First-principles data

Ni3GeSi, (11-20) film, about 8 Å thick (on the ordered crystal's own axes), with Pd for the outermost Ge / PBEsol / density of states N(E) averaged over approximately EF ± 0.2 eV: 0.766 states/eV per atom
La2SbTe3(100) surface [No. 129], 6.6 Å thick layer / LDA / density of states N(E) averaged over approximately EF ± 0.2 eV: 0.615 states/eV per atom
BaPt4In6(001) surface [No. 121], 10.0 Å thick layer / PBEsol (remark: doubtful) / density of states N(E) averaged over approximately EF ± 0.2 eV: 0.670 states/eV per atom
zeta-Ti4N3(11-20) surface, 4.5 Å thick layer / PBEsol / density of states N(E) averaged over approximately EF ± 0.2 eV: 0.665 states/eV per atom
HfNb3C2N2 [No. 8] / r2SCAN+SOC / density of states N(E) averaged over approximately EF ± 0.2 eV: 0.362 states/eV per atom
TiNbWAl(110) surface [No. 216], 11.2 Å thick layer / HSE06 / density of states N(E) averaged over approximately EF ± 0.2 eV: 0.350 states/eV per atom
Ta5Pt [Cmmm], (010) surface, 6.7 Å film / r2SCAN+D3(BJ)-ATM / density of states N(E) averaged over approximately EF ± 0.2 eV: 1.146 states/eV per atom
MoCuAl4(101) surface [No. 123], 10.1 Å thick layer / vdW-DF3-opt1 / density of states N(E) averaged over approximately EF ± 0.2 eV: 0.657 states/eV per atom
Sr2ZnGa2 [C2/m], (010) surface, 7.1 Å film / HSE12 / density of states N(E) averaged over approximately EF ± 0.2 eV: 0.450 states/eV per atom
Au3Ga2Al, (001) film, ~10 Å thick ({001} of the parent tetragonal lattice), outermost Au replaced by Ag / HSE12 / density of states N(E) averaged over approximately EF ± 0.2 eV: 0.156 states/eV per atom
YZrBi(100) surface [No. 139], 8.5 Å thick layer / HSE03+SOC / density of states N(E) averaged over approximately EF ± 0.2 eV: 1.110 states/eV per atom
FeCoPt(110) surface [No. 107], 5.7 Å thick layer / PBEsol / density of states N(E) averaged over approximately EF ± 0.2 eV: 1.232 states/eV per atom / near-EF spin polarization: -57.39 % / largest single-site spin moment (m_max): 3.021 μB
Sr3CaZn2(110) surface [No. 99], 8.1 Å thick layer / HSE06 (remark: doubtful) / density of states N(E) averaged over approximately EF ± 0.2 eV: 0.768 states/eV per atom
Cr2Rh3Pt4(001) surface [No. 12], 7.6 Å thick layer / r2SCAN (remark: not the ground state; doubtful) / density of states N(E) averaged over approximately EF ± 0.2 eV: 1.173 states/eV per atom / near-EF spin polarization: 44.87 % / largest single-site spin moment (m_max): 3.220 μB
Ca3CuIn3Si2 [No. 189] / HSE03 / density of states N(E) averaged over approximately EF ± 0.2 eV: 0.214 states/eV per atom
TaCoAl2(110) surface [No. 123], 8.0 Å thick layer / PBEsol / density of states N(E) averaged over approximately EF ± 0.2 eV: 0.596 states/eV per atom / near-EF spin polarization: -5.99 % / largest single-site spin moment (m_max): 0.580 μB